Compound; Space group; Case; Functional; Result
SrCa2YPt; P2/m, No. 10; W-on-Sr substitution, 1 in every 6 substituted; TM; density of states within about 0.4 eV of the Fermi level 0.926 states/eV per atom
Ag2ZnSiTe4; I-4, No. 82; -; DFT-HSE06; "calculated widest gap near the Fermi level 1.589 eV; calculated gap between filled and empty levels 1.589 eV"
magnetite (Fe3O4); -; Cl-on-Fe substitution (4-fold site), 1 in every 12 substituted; DFT-r2SCAN; "density of states within about 0.4 eV of the Fermi level 0.381 states/eV per atom; spin polarisation near the Fermi level -95.96 %; net spin moment of the cell 53 μB; largest spin moment on one atom 4.008 μB"
Ag12InAu3; Im-3m; -; SCAN+rVV10; density of states within about 0.4 eV of the Fermi level 0.248 states/eV per atom